Calculated properties

Mg3Ga2Se6 [R3] / r2SCAN+rVV10 / distance to the next valence band 0.23 eV
Ta2Ir2GaSb [I-42d] / r²SCAN / electron mass (in the ab plane) 0.29 m_e / electron mass (along c) 0.63 m_e
Li4(OH)3Br [P21/m] / r²SCAN / electrons per atom (filled shells, O 2p) 5.3 / band centre from the valence band top (filled shells, O 2p) -1.59 eV / electrons per atom (filled shells, H 1s) 0.3 / band centre from the valence band top (filled shells, H 1s) -4.32 eV / electrons per atom (filled shells, Br 4p) 5.7 / band centre from the valence band top (filled shells, Br 4p) -0.82 eV
La6Bi2TeSe3 [C2/m] / r2SCAN+rVV10 (remark: metallic, and in good metals electrons carry most of the heat) / bulk over shear modulus 1.86 / longitudinal sound speed 3.96 km/s / transverse sound speed 2.22 km/s / mean sound speed 2.47 km/s / Debye temperature 232 K / minimum lattice thermal conductivity 0.47 W/(m K)
ScZrAg [Cmcm] / r²SCAN / states at the Fermi level per eV per atom of its element (Sc 3d) 1.16 / states at the Fermi level per eV per atom of its element (Zr 4d) 0.89 / states at the Fermi level per eV per atom of its element (Ag 4d) 0.076
Hf2NbRh [P4/mmm] / r²SCAN / unscreened plasma energy of free electrons 5.47 eV / least unscreened plasma energy over polarisations 5.08 eV / lowest plasmon 13.14 eV / plasmonic quality −ε1/ε2 at 633 nm 0.27 / sunlight absorbed by an opaque piece 35 % / daylight through a 10 nm film 22 %
BaSrAg2 [Amm2] / r²SCAN / quadrupole coupling size (Sr) 15.4 MHz / highest NQR line (Sr) 2.56 MHz
ScRh6Ge4 [P-6m2] / r²SCAN / interband ε2 (0.5 eV) 49 / interband ε2 (0.75 eV) 44 / interband ε2 (1 eV) 36 / interband ε2 (1.25 eV) 37 / interband ε2 (1.5 eV) 27 / interband ε2 (2 eV) 21